Computed values

Formula	Space group	Case	Method	Remark	Result
dissociation of adsorbed CH2CHCH2 into adsorbed CH2CHCH and H on Rh(211)	-	-	rev-vdW-DF2	this method missed its lab check	activation energy (E_a) relative to the adsorbed reactant state 0.68 eV
clean Cu(111)	-	reaction [C4H9S]* + Hf(OiPr)4 → OiPr* + [C4H9S]Hf(OiPr)3* (Hf(OiPr)4 = tetraisopropoxohafnium) at a full inhibitor layer of butanethiol (bound by BuSH → C4H9S* + ½ H2; 6.1 per nm²), 1.48 nm² supercell	r2SCAN+rVV10	not checked against measurements; a higher saddle may lie on the way; a surface atom is drawn up, over an unknown barrier; an inhibitor lifts off the surface, over an unknown barrier; an unconfirmed saddle	transition-state energy relative to the separated reactants 2.58 eV; ΔE‡ (from the adsorbed state) 3.26 eV
monoclinic arsenic triselenide (As2Se3)	C2/m	Si substitutional on Se, 4i lattice site bonded to 3 As, mean bond length 2.64 Å, formation energies referenced to the elements in their standard phases	r2SCAN+rVV10 with HSE06 band edges	not checked against measurements	formation energy for E_F in the middle of the band gap 1.31 eV; defect charge state q (E_F at midgap) -2 e
CH3I(ads) on TiN(100) with N/Ti termination	-	-	detailed balance with unit sticking on rev-vdW-DF2	this method missed its lab check on binding energies	log10 of the rate constant for desorption in s⁻¹ at 200 °C 10.0; log10 of the rate constant for desorption in s⁻¹ at 300 °C 10.8; log10 of the rate constant for desorption in s⁻¹ at 400 °C 11.3
α-quartz SiO2(0001) with 9.7 geminal silanols per nm²	-	reaction O-H* + SiMe3(NMe2) → O-SiMe3* + HNMe2 (first ligand exchange), 1.44 nm² surface cell	r2SCAN+rVV10	not checked against measurements	precursor-state adsorption energy before reaction (negative = bound) -0.79 eV; overall reaction energy, from separated reactants to separated products -0.85 eV; reaction energy excluding product desorption (separated reactants to adsorbed products) -1.20 eV; energy cost of desorbing the gaseous product from the surface 0.35 eV
gas-phase Ta(CH3)3Cl2···AlH3 adduct formed prior to ligand exchange to TaH(CH3)2Cl2 and AlH2(CH3)	-	multiplicity: singlet	ωB97X-D3(BJ)	-	Ta-C internuclear distance for the bond broken in going from reactants to products 2.15 Å; Mayer bond order (MBO) of the Ta–C bond cleaved during the reaction 1.15; Al-H internuclear distance for the bond broken in going from reactants to products 1.68 Å; Mayer bond order (MBO) of the Al–H bond cleaved during the reaction 0.42; Ta–H separation for the bond created by the reaction 1.90 Å; Mayer bond order of the Ta–H bond formed in the reaction 0.48
clean (-111) facet of m-ZrO2	-	reaction Zr(HCOO)3* + HCOOH(g) → Zr(HCOO)4* + H* (on O) at a top Zr atom (originally bonded to 6 O), 1.33 nm² surface cell	RPBE//r2SCAN+rVV10	not checked against measurements; a state may be metastable	reaction energy of the ligand's uptake -0.17 eV
reaction MoO2Br2(g) + 2 H2(g) + 2/3 NH3(g) → Mo(s) + 1/3 N2(g) + 2 HBr(g) + 2 H2O(g)	-	-	optB88-vdW//rev-vdW-DF2	this method missed its lab check, putting depositions too far uphill	ΔE_elec of reaction 1.49 eV; reaction free energy ΔG(T = 200 °C, p_i = 1 bar for each gas) 1.11 eV; reaction free energy ΔG(T = 300 °C, p_i = 1 bar for each gas) 1.00 eV; reaction free energy ΔG(T = 400 °C, p_i = 1 bar for each gas) 0.89 eV
AlN	F-43m	As on N's site at the intrinsic stacking fault on (111), charge 0	HSE06 on r2SCAN geometries (VASP)	not checked against measurements	segregation energy at the site closest to the fault plane (negative = bound) 0.270 eV; ΔE_seg (most favorable site near the fault, negative = segregation favored) -0.064 eV
wurtzite AlN with Mg on 25% of the cation sites and Ta on 12.5% of the cation sites	-	(0001) film at -3% biaxial strain, one quasi-random Al30Mg12Ta6N48 cell, single domain	r2SCAN+rVV10	this method missed its lab check	out-of-plane d33,f of a substrate-clamped film 4.02 pm/V
a-InGaZnO4 at a low density of 4.75 g/cm³	-	O atom (bonded to 1 In, 1 Ga and 1 Zn; 3.70 Å from the defect) at an O vacancy (charge 0; the missing O was bonded to 3 In; nearest metals In at 1.8 Å, In at 1.9 Å, In at 2.3 Å, Ga at 3.2 Å and Zn at 3.6 Å)	LAK on r2SCAN geometries	such values missed their lab check; a learned potential made the glass	electric quadrupole coupling constant C_Q of the O-17 nucleus 3.55 MHz
amorphous oxide with a metal composition of In:Ga:Zn = 2:1:2	-	Zn atom (bonded to 4 O at 1.88 to 2.04 Å), quenched structure 2, no defects	r2SCAN meta-GGA	such values missed their lab check; a learned potential made the glass	nuclear quadrupole coupling constant C_Q of ⁶⁷Zn -22.2 MHz; quadrupolar asymmetry parameter η_Q 0.62
monoclinic hafnium oxide	P21/c	Ir substitutional on Hf	r2SCAN meta-GGA	the spin is unsure	N_unpaired (q = +3) 2; N_unpaired (q = 0) 1; N_unpaired (q = -1) 0.0; N_unpaired (q = -3) 0.0; Ir site-projected magnetic moment inside the PAW augmentation sphere, defect charge +3 0.88 Bohr magnetons; Ir site-projected magnetic moment inside the PAW augmentation sphere, defect charge 0 0.72 Bohr magnetons
a-Si3N4 with 4.3 NH2/nm² and 4.3 NH/nm²	-	surface N atom (bonded to H and Si, and to O of the adsorbate; 0.6 Å below the adsorbate-free surface's top heavy atom) beside adsorbed atomic O, adsorbed at a surface density of 0.86 × 10¹⁴ per cm²	r2SCAN ΔSCF on r2SCAN+rVV10 geometries	its lab check passed, but had no case like this; one small patch, and a learned potential made the glass; the surface is metastable, as it has a lower form; a bond of the surface opens; less sure, as electrons probably drifted into a level that the hole pulls down	N 1s BE (vs. E_vac of the adsorbate-free surface, one-point calibration to experiment) 403.21 eV; nitrogen 1s core-electron binding energy shift (ΔCEBE) from the same level in the substrate 2.19 eV; N 1s XPS shift due to final-state effects, measured from the substrate's own peak 0.54 eV
amorphous In-Zn-O with In:Zn = 1:2	-	O atom (bonded to 1 In and 3 Zn; 2.96 Å from the defect) at an O vacancy holding two H (charge +2; as one H on metal and a hydroxyl; the missing O was bonded to 2 In and 2 Zn; nearest metals Zn at 2.0 Å, In at 2.1 Å, In at 2.6 Å, Zn at 3.0 Å and Zn at 3.0 Å)	r2SCAN meta-GGA	such values missed their lab check; a learned potential made the glass	electric quadrupole coupling constant C_Q of the O-17 nucleus -2.15 MHz; quadrupolar asymmetry parameter η_Q 0.51
SiCl2/Si(100)-(2×1)-Cl (one Cl bonded to each dimer atom)	-	coverage 0.85 per nm², reacted: SiCl3 (with Cl from the surface, on Si)	ωB97M-V//r2SCAN+rVV10	not checked against measurements; other products may be lower	ΔE_ads, reactive, from the gas phase (exothermic < 0) -1.51 eV
4H-SiC	P63mc	Si on C's site next to interstitial H, 4H polytype, charge 0, spin 1/2, on the hexagonal site of C, about Cs symmetry, nucleus: Si with 4 C at 1.87 to 1.89 Å, 6.48 Å from the atom with the most spin	r2SCAN on HSE06 geometries	this charge is never the stable one; the isotropic part lacks core polarization	²⁹Si isotropic hf coupling (A_xx + A_yy + A_zz)/3 -20.7 MHz; ²⁹Si anisotropic hyperfine parameter b (with A∥ = a + 2b) -1.63 MHz
cubic ruthenium monosilicide (RuSi)	Pm-3m	unsupported nanowire of diameter 0.56 nm with its axis along [111], made, periodic Ru5Si5 cell of 10 atoms, current parallel to the wire, at 300 K	RPBE on rescaled r2SCAN geometries	not checked against measurements; very sensitive to the Fermi level	G_ball (ΔE_F = -0.2 eV) 1.45 G₀; G_ball (ΔE_F = -0.1 eV) 1.11 G₀; G_ball (ΔE_F = +0.1 eV) 2.46 G₀; G_ball (ΔE_F = +0.2 eV) 2.94 G₀
free pair of neutral ruthenium and xenon atoms	-	lowest-lying state found, central collision (b = 0), energy in the centre-of-mass frame	scalar-relativistic Hartree-Fock	not checked against measurements	minimum approach distance at an energy of 1000 eV 0.720 Å; minimum approach distance at an energy of 3000 eV 0.518 Å
clean W(110)	-	MoCl5 adsorbed on a full inhibitor layer of N,N-dimethylaniline (bound by PhNMe2 → C8H10N* + ½ H2; 2.0 per nm²), 1.48 nm² supercell	r2SCAN+rVV10	not checked against measurements; the adsorbed precursor is ionized, so this holds only at about one per cell	molecular adsorption energy (negative if bound) -2.79 eV
clean Ru(0001)	-	bis(acetylacetonato)dicarbonylruthenium adsorbed, 1.57 nm² supercell	r2SCAN+rVV10	the adsorbed molecule has a nearly broken bond	nearest-neighbor distance from the molecule's C to surface Ru 2.04 Å; minimum adsorbate–surface Ru–Ru distance 2.56 Å; nearest-neighbor distance from the molecule's O to surface Ru 2.09 Å; percentage elongation of the most stretched Ru-O bond of the adsorbate 116 %; Bader charge of the adsorbate -1.45 e
aqueous half-reaction [SnCl2(H2O)4]²⁺ + 2 e⁻ ⇌ [SnCl2(H2O)2] + 2 H2O	-	-	ωB97M-V/SMD//B3LYP-D4 with 12 explicit outer waters plus a DLPNO-CCSD(T) correction found without them	the method's mean absolute error on like measurements is 0.09 V	standard redox potential (vs. SHE) 0.06 V
gas-phase dissociative electron attachment e⁻ + GaH3(OMe2) → GaH3⁻ + Me2O	-	-	B2GP-PLYP-D3(BJ)//ωB97X-D3(BJ)	not checked against measurements	thermochemical onset at 0 K 0.46 eV
Si2H6* on Si-terminated HfSi(210) (cell axes b < c < a)	-	-	r2SCAN+rVV10//rev-vdW-DF2	the same calculation in rev-vdW-DF2 missed its lab check	ΔE_ads (negative for stable adsorption) -1.78 eV; energy of formation from SiH4(g) and H2(g) -1.66 eV